Simulation summary

Calculations on an O atom (bonded to 2 In and 1 Ga; 3.74 Å from the defect) at interstitial H (charge +1; as a hydroxyl; nearest metals Ga at 2.4 Å, In at 2.6 Å, Ga at 2.7 Å, Ga at 2.7 Å and In at 3.2 Å) in In-Ga-Zn oxide (amorphous, 3:2:1 metal atomic ratio) with r2SCAN (remark: not checked against measurements; a learned potential made the glass; without the cell's charged background, about 0.2 eV higher per unit of positive charge; with the core hole its sign may differ) yield an initial-state O 1s core-level shift (CLS) from the mean O binding energy in the defect-free film of -0.62 eV and an initial-state ΔBE(O 1s) vs. the same atom without the defect of 0.14 eV.

With HSE06, we obtain for the (V_{Ge}–B_{Ge}) defect complex in zincblende SiGe (an ordered alloy, net spin 1 μB at charge 0 and 0 μB at charge -1) (remark: the same atoms are lower as another defect; the spin is unsure; a lower electronic state was found; from an extrapolated curve; such values missed their lab check) a relaxation energy in charge state 0, from the equilibrium geometry of charge state -1 of 0.37 eV and a Huang–Rhys factor in charge state 0, starting from the geometry of charge state -1 of 25.

Calculations on the reaction O-SiMeCl2* + NH3 → O-SiMeCl(NH2)* + HCl (co-reactant's ligand exchange; following O-H* + SiMeCl3 → O-SiMeCl2* + HCl; the grafted Si is bonded to one O of the surface) on α-cristobalite SiO₂(101) slab with 4.9 single Si–OH groups per square nanometer of surface (1.63 nm² cell) with HSE06-D3(BJ)//r²SCAN+rVV10 yield a calculated electronic gap of the thin slab model with its surface states prior to the reaction step of 7.64 eV, a highest occupied level of the slab relative to the vacuum level before the reaction of -8.87 eV, an E_LUMO of the slab vs. vacuum (before the step) of -1.22 eV, a calculated gap between the highest occupied and lowest unoccupied levels of the reacted thin slab (surface states included, any gaseous product removed) of 6.90 eV, a highest occupied level of the slab relative to the vacuum level after the reaction and removal of any gaseous product of -8.12 eV and a lowest unoccupied orbital energy of the slab on the vacuum scale after the step, once any gaseous product has left of -1.22 eV.

With DD-PBE0, we obtain for the F_O defect in a-In-Ga-Zn-O with a cation ratio of In:Ga:Zn = 2:1:2 (remark: a learned potential made the glass; not checked against measurements; some of the neutral vacancies are shallow in r2SCAN, and may ionise in a larger cell) a standard deviation over sites of the Fermi level, counted upwards from the conduction band minimum, at which the ion takes two electrons and parts into a neutral O vacancy and a distant ion (charge +1) of 0.22 eV.

With RPBE, we obtain for the RuAl(110)-supported Au_2 cluster (bare support) (lowest form found, unreacted with the surface) (remark: the same calculation in r2SCAN+rVV10 missed its lab check) an energy gain per atom on clustering of isolated adatoms (positive if clustering is favorable) of 0.03 eV, an energy to remove one atom from the cluster as an isolated adatom of 0.06 eV, an excess energy per atom relative to the bulk metal of -0.26 eV and an average energy per atom needed to remove all atoms of the cluster from the surface to vacuum as free atoms of 2.71 eV.

With transition-state theory with Eckart tunneling on PW6B95-D3(BJ)//ωB97X-D3(BJ), we obtain for the gas-phase reaction HfCp2Cl2 + SiH(OSiH3)3 → HfHCpCl2 + Si(OSiH3)3(cyclo[CHCHCHCHCH]) (second reactant: a molecular model of a hydride; surface modeled: silica) (remark: not checked against measurements) a decadic logarithm of the reaction rate constant in cm³ per molecule per second at 100 °C in the high-pressure limit of -39.6, a decadic logarithm of the reaction rate constant in cm³ per molecule per second at 200 °C in the high-pressure limit of -34.8, a decadic logarithm of the reaction rate constant in cm³ per molecule per second at 300 °C in the high-pressure limit of -31.6 and a decadic logarithm of the reaction rate constant in cm³ per molecule per second at 400 °C in the high-pressure limit of -29.3.

Calculations on the ligand transfer F* + CCl4 → Cl* + CFCl3, which hands Cl to a top Hf atom (originally bonded to 5 F and 3 O) on fluorinated monoclinic HfO₂(-111) surface at a F coverage of 18.3 nm⁻² (1.31 nm² cell) with HSE06-D3(BJ)//r²SCAN+rVV10 (remark: not checked against measurements; the starting site has a lower form; the surface is metastable, as it has a lower form) yield an initial-state adsorption energy E_ads (negative values indicate binding) of -0.51 eV, a reaction energy from the separated reactants to the adsorbed products, before desorption of 0.37 eV and a ΔE (separated reactants → separated products, most stable surface structure found) of 0.09 eV.

Calculations on the (Si_{Al}–C_{Al}) defect complex in alpha-alumina in #167 (charge +1, spin 1/2, about C3 symmetry, nucleus: Al with 6 O at 1.84 to 1.97 Å, 2.84 Å from the atom with the most spin, mean of 3 alike) with DD-PBE0 on HSE06 geometries yield a ²⁷Al C_Q of 5.83 MHz and a N↑ − N↓ in the atom's Voronoi cell of 0.001 electrons.

With CCSD(T)//ωB97X-D3(BJ), we obtain for the gas-phase dissociative ionization e⁻ + AcOtBu → CH3C(O)OC(CH3)2 + CH3⁺ + 2 e⁻ (parent molecule: tert-butyl acetate) a minimum energy thermochemically required for the reaction at 0 K of 13.58 eV.

With r²SCAN+rVV10, we obtain for Al/V co-substituted HfO₂ (monoclinic, P21/c) with cation fractions of 6.25% and 6.25%, respectively (stress-free, one quasi-random Hf28Al2V2O64 cell) a mean q_B(O) of -1.34 e.

Calculations on a C atom (bonded to 3 H and Al, and to Zr of the surface) of intact adsorbed AlMe2Cl on bare monoclinic-phase ZrO₂ (-111) substrate (coverage 0.75 per nm²) with HSE06 ΔSCF on r²SCAN+rVV10 geometries (remark: not checked against measurements) yield a C 1s core-electron binding energy shift (ΔCEBE) relative to C attached to 3 H and Al in an isolated (CH3)2AlCl molecule of -1.31 eV.

Calculations on the (Y_{Hf}–La_{Hf}) defect complex in hafnium silicate in #141 (charge 0, spin 1, about C1 symmetry, nucleus: O with 1 Si at 1.66 Å and 2 Hf at 2.18 to 2.29 Å, 2.26 Å from the atom with the most spin) with HSE06 (remark: the defect's images may have set the spin's place) yield an oxygen-17 hyperfine interaction tensor eigenvalue closest to zero of 0.87 MHz, a principal component of A(¹⁷O) with the second-largest magnitude of 1.57 MHz, a largest-magnitude principal value of the ¹⁷O hyperfine tensor of -80.9 MHz and a core contribution to the ¹⁷O Fermi contact term of 23.1 MHz.

With HSE06 on r²SCAN geometries, we obtain for an O atom (bonded to 1 In, 1 Ga and 1 Zn; 3.75 Å from the defect) at interstitial H (charge -1; as H on metal; nearest metals Ga at 1.7 Å, Zn at 1.8 Å, Zn at 2.3 Å, Ga at 2.4 Å and Ga at 3.5 Å) in In-Ga-Zn oxide (amorphous, 1:1:2 metal atomic ratio) (remark: such values missed their lab check; a learned potential made the glass; usually not the lowest form at this charge) a ¹⁷O quadrupolar coupling constant C_Q of 4.93 MHz.

With r²SCAN-D4//ωB97X-D3(BJ), we obtain for the gas-phase protolysis Sc(Me-amd)3 + CH3OH → Sc(Me-amd)2(CH3O) + HMe-amd (HMe-amd: N,N'-dimethylacetamidine, Me-amd: N,N'-dimethylacetamidinate) (remark: the same calculation in ωB97M-V missed its lab check on transition metals' reaction enthalpies) a 298 K reaction enthalpy of 1.8 kJ/mol.

With r²SCAN+rVV10//rev-vdW-DF2, we obtain for the reaction Ru(cymene)(chd)* → Ru(cyclo[CH2CHCHCHCHCH])(cymene)* + H* on Ru(10-15) precovered with 5.9 O per nm² (1.69 nm² cell, chd: 1,3-cyclohexadiene, cymene: p-cymene) (remark: the same calculation in rev-vdW-DF2 missed its lab check on clean surfaces' barriers; the barrier may be far too high, as the path may not begin at the reactant's lowest pose; the layer rearranges into a higher form than its reference, and a lower one may exist; the search may have missed a lower arrangement of the layer; it binds differently on the clean surface) a transition-state destabilisation relative to the clean surface, both energies referenced to the gas (positive = less stable) of 3.40 eV.

With RPBE//rev-vdW-DF2, we obtain for AlH₃(N(CH₃)₃) on the Cl-covered Ir(111) surface (6.8 Cl nm⁻²) (1.03 nm² cell) (remark: the same calculation in rev-vdW-DF2 missed its lab check on clean surfaces; an adsorbed state may be short-lived; it may split as it lands) an adsorption energy ΔE_ads (exothermic negative) of -3.32 eV.